Simulation summary

Compound  Symmetry  Method  m_h* (harmonic average over directions) [m_0]  G_VRH [GPa]  VRH-averaged elastic modulus E [GPa]  Highest Γ-point phonon frequency of the simulation cell [1/cm]  BP–BAs mixing energy (F-43m endmembers as reference) [meV per atom]  ν (Hill average)
B4As3P  P-43m  AM05  0.250  136.2  312.2  749.5  10.82  0.146